DFT results

SCAN+rVV10 gives Si_N (site 2 of 5) in monoclinic ordered In0.6Ga0.4N (Cm, No. 8) (1-in-15 replacement) a net spin moment of the cell of 1.058 μB and a largest spin moment on one atom of 0.206 μB. r2SCAN predicts that triclinic ZrHf5C3O2 (P1, No. 1) has a bulk modulus of 206 GPa. TPSSh gives cubic Sb4SiS8 (F-43m, No. 216) a median energy of the optical transitions of 4.420 eV. r2SCAN+D3(BJ) predicts that the (11-20) surface plane of rhombohedral Cd4BeSSe4 (R3m, No. 160) (d_slab = 8.2 Å) has an ionization energy of 6.1 eV. PBEsol predicts that tetragonal Ir8Ru (I4/mmm, No. 139) has an elastic constant C33 of 643.9 GPa, an elastic constant C44 of 292.4 GPa, a Poisson's ratio (Hill average) of 0.234, a longitudinal speed of sound in a polycrystal of 5.750 km/s, a transverse speed of sound in a polycrystal of 3.389 km/s and an elastic Debye temperature of 464.3 K. BEEF-vdW gives tetragonal CuRh5Ti4 (P4/mmm, No. 123) a density of states within about 0.4 eV of the Fermi level of 0.917 states/eV per atom. HSE06 gives the (110) surface plane of orthorhombic lanthanum orthoniobate (Cmc21, No. 36) (d_slab = 7.6 Å) a surface energy of 0.8 J/m². r2SCAN+SOC predicts that neutral Sr_Ca in tetragonal Cu2CaSr2 (P4/mbm, No. 127) (supercell size: 30 atoms) has a density of states within about 0.4 eV of the Fermi level of 0.627 states/eV per atom. LDA predicts that Mn_Cu in tetragonal SnCuAg2 (P4/mmm, No. 123) (1-in-8 replacement) has a density of states within about 0.4 eV of the Fermi level of 0.332 states/eV per atom, a spin polarisation near the Fermi level of -7.74 %, a net spin moment of the cell of 4.037 μB and a largest spin moment on one atom of 3.738 μB. HSE06 gives tetragonal FeNi (I41/amd, No. 141) a density of states within about 0.2 eV of the Fermi level of 0.300 states/eV per atom, a spin polarisation near the Fermi level of -28.71 % and a largest spin moment on one atom of 3.340 μB. As measured, Fe0.5Ni0.5 (alloy, Fm-3m) has an ordered moment of 2.6 μB (for Fe, neutron diffraction and magnetometry). GAM gives neutral V_Al (next to 1 Ga and 3 Te) in trigonal ordered Ga0.75Al0.25Te0.25Se0.75 (P3m1, No. 156) (pure-element reservoirs, 64-atom supercell) (remark: doubtful: it includes the strain energy of another functional's geometry) a formation energy of 0.4 eV. r2SCAN gives tetragonal V2InYO8 (I-4m2, No. 119) a formation energy of -2.7 eV per atom. MACE-MPA-0 (machine-learned potential) predicts that the (010) surface plane of orthorhombic ordered Mg0.2Hg0.8Se0.2Te0.8 (Imm2, No. 44) (d_slab = 9.1 Å) has a surface energy of 0.1 J/m². HISS gives the (11-20) surface of MgBeZn2Te4 (P3m1) (8.5 Å film) an ionization energy of 6.2 eV. HSE06 gives neutral Vac_Nb (site 2 of 5) in tetragonal SnVNb14 (P4/mmm, No. 123) (pure-element reservoirs, 32-atom supercell) (remark: doubtful: it includes the strain energy of another functional's geometry) a formation energy of 2.4 eV. r2SCAN gives CsLaSnF6 (P321) (remark: doubtful) an electron effective mass of 1.73 electron masses.